Calculated properties

Crystal & Symmetry & Functional & Result \\
\hline
monoclinic Ca2MnRh2 & C2/c & r²SCAN & electrons per atom (filled shells, Mn 3d) 5.5; band centre from the Fermi level (filled shells, Mn 3d) -2.93 eV; electrons per atom (filled shells, Rh 4d) 8.8; band centre from the Fermi level (filled shells, Rh 4d) -1.99 eV \\
orthorhombic Tm9Fe10Ge10 & Immm & r²SCAN & electrons per atom (filled shells, Tm 5d) 2.2; band centre from the Fermi level (filled shells, Tm 5d) -2.53 eV; electrons per atom (filled shells, Fe 3d) 6.7; band centre from the Fermi level (filled shells, Fe 3d) -2.69 eV; electrons per atom (filled shells, Ge 4s) 1.3; band centre from the Fermi level (filled shells, Ge 4s) -9.07 eV \\
C13H18N2O & P21 & r²SCAN+rVV10 & electrons per atom (filled shells, C 2p) 2.8; band centre from the valence band top (filled shells, C 2p) -5.44 eV; electrons per atom (filled shells, H 1s) 0.7; band centre from the valence band top (filled shells, H 1s) -5.84 eV; electrons per atom (filled shells, O 2p) 4.7; band centre from the valence band top (filled shells, O 2p) -3.45 eV \\
tetragonal Ba2AgRhO6 & I4/m & r²SCAN & electrons per atom (filled shells, O 2p) 5.0; band centre from the Fermi level (filled shells, O 2p) -2.55 eV \\
rhombohedral MgAg6Ga8 & R-3 & r²SCAN & electrons per atom (filled shells, Ag 4d) 9.8; band centre from the Fermi level (filled shells, Ag 4d) -5.29 eV; electrons per atom (filled shells, Ga 4s) 1.2; band centre from the Fermi level (filled shells, Ga 4s) -6.34 eV; electrons per atom (filled shells, Ga 4p) 2.3; band centre from the Fermi level (filled shells, Ga 4p) -3.94 eV \\
orthorhombic La2PtAl & Amm2 & r²SCAN & electrons per atom (filled shells, Al 3p) 2.1; band centre from the Fermi level (filled shells, Al 3p) -1.90 eV \\
rhombohedral Y2AuAl6Si4 & R-3m & r²SCAN & electrons per atom (filled shells, Y 4d) 2.1; band centre from the Fermi level (filled shells, Y 4d) -3.01 eV; electrons per atom (filled shells, Au 5d) 9.5; band centre from the Fermi level (filled shells, Au 5d) -6.91 eV; electrons per atom (filled shells, Al 3p) 2.0; band centre from the Fermi level (filled shells, Al 3p) -4.72 eV \\
trigonal La2Pd12Sb7 & P-3 & r²SCAN & electrons per atom (filled shells, La 5d) 2.2; band centre from the Fermi level (filled shells, La 5d) -2.48 eV; electrons per atom (filled shells, La 4f) 0.2; band centre from the Fermi level (filled shells, La 4f) -1.96 eV; electrons per atom (filled shells, Pd 4d) 9.4; band centre from the Fermi level (filled shells, Pd 4d) -3.22 eV \\